{"formula": "Cd2Zn2TeSe3", "sg": "C2", "case": "(101) surface", "xc": "r2SCAN+rVV10", "surface energy [J/m²]": 0.47}
{"formula": "ScCrC2", "sg": "P63/mmc", "case": "(10-11) surface", "xc": "DFT (r2SCAN)", "surface energy [J/m²]": 2.23}
{"formula": "(110)-oriented Zr4TaAl3 surface", "sg": "I4/mcm, no. 140", "xc": "DFT (r2SCAN)", "surface energy [J/m²]": 1.93}
{"formula": "(001)-oriented zirconium triselenide surface", "sg": "P21/m, no. 11", "xc": "r2SCAN+rVV10", "surface energy [J/m²]": 0.17}
{"formula": "(101)-oriented CsSrP surface", "sg": "Pnma, no. 62", "xc": "DFT (r2SCAN)", "surface energy [J/m²]": 0.32}
{"formula": "Na6ZnO4", "sg": "P63mc", "case": "(11-20) surface", "xc": "DFT (r2SCAN)", "surface energy [J/m²]": 0.61}
{"formula": "(111)-oriented LiRhIn2 surface", "sg": "Fm-3m, no. 225", "xc": "DFT (r2SCAN)", "surface energy [J/m²]": 0.91}
{"formula": "(102)-oriented PrNi2Bi2 surface", "sg": "P4/nmm, no. 129", "case": "non-spin-polarized", "xc": "DFT (r2SCAN)", "surface energy [J/m²]": 0.78}